Simulation summary

Task: estimate the r²SCAN on r²SCAN+rVV10 geometries result for a Hf atom (bonded to 4 N, and to 2 F of the surface) of intact adsorbed Hf(NMe2)4 on monoclinic HfO₂(1̄11) fluorinated to 18.3 F atoms/nm² (coverage 0.76 per nm²) (remark: the surface is metastable, as it has a lower form; a bond of the surface opens).
Answer: ground-state q_Bader(Hf) 2.41 e, Bader charge on Hf in the core-hole state, including the charge of the hole 2.41 e and Bader electron gain ΔN of the adsorbate in response to core ionization (overestimates the transferred charge) 0.19